First-principles data

At the MS0 level, a Sn_As center in La2Ir4AsP3 [#115] (1 out of 4) shows a density of states N(E) averaged over approximately EF ± 0.4 eV of 0.483 states/eV per atom.
According to HSE06, the (001) Ca4IrCu surface [#15] (5.3 Å thin film) (remark: doubtful: it includes the strain energy of another functional's geometry) has a γ_surf of 0.4 J m⁻².